Simulation summary

amorphous SiO2 surface with 4.1 fluorine atoms per square nanometer, etch step (*O)SiF3 + COF2(g) → *OCOF + SiF4(g) (COF2 breaking the last Si-O back bond; once the site has reacted with 2 HF), four-coordinate Si site, Si-F = 1.56/1.57/1.57 Å and Si-O = 1.60 Å in the initial state, 1.60 Å bond dissociates, 1.45 nm² periodic cell; HSE06-D3(BJ)//r2SCAN+rVV10 (remark: not checked against measurements; a better way to the gas may need less; one patch of a glass that a learned potential made; one site of one small amorphous model; the surface is metastable, as it has a lower form); desorption energy of the gaseous product 0.39 eV
(100) surface of Si0.5Ge0.5 whose dimers each carry OH on silicon and H on germanium, on alternate sides of the row, etch step (*Ge)2(*GeH)Si(OH) + HF(g) + H2O(g) → (*Ge)(*GeH)SiF(OH) + *GeH + H2O(g) (HF breaking the Si-Ge back bond, with H2O as the proton's relay), Si site with initial bond lengths Si-O 1.66 Å and Si-Ge 2.39, 2.39, 2.46 Å, breaking the 2.39 Å bond, 1.22 nm² cell; HSE06-D3(BJ)//r2SCAN+rVV10 (remark: not checked against measurements; a better way to the gas may need less; one random arrangement of the alloy); desorption energy of the gaseous product 0.56 eV
GaN(0001) with three Cl for every four top Ga atoms, ligand transfer Cl* + Hhfac → hfac* + HCl, which hands hfac to a top Ga atom (originally bonded to 3 N and 2 Cl), 1.05 nm² supercell; r2SCAN+rVV10 (remark: not checked against measurements; includes a rearrangement after desorption; other bonds change too; the polar slab has an unscreened field); desorption energy of the gaseous product 0.05 eV
slab of AlN(0001) with H2O on one quarter of the topmost Al atoms and OH on all the others, etch step *Al + *OH + HCl(g) → *Al-Cl + H2O(g) (HCl turning OH into H2O), cell area 1.00 nm²; rev-vdW-DF2//r2SCAN+rVV10 (remark: not checked against measurements; includes a rearrangement after desorption; other bonds change too; the polar slab has an unscreened field; the surface is metastable, as it has a lower form); desorption energy of the gaseous product 0.18 eV
(2×1)-reconstructed Si(100) carrying one F on every dimer atom, etch step (*Si)SiF3 + Cl(g) → *Si• + SiClF3(g) (Cl• breaking the last Si-Si back bond; once the site has reacted with 2 F2), 1.18 nm² supercell; rev-vdW-DF2//r2SCAN+rVV10 (remark: not checked against measurements; its electronic state is in doubt); desorption energy of the gaseous product 0.37 eV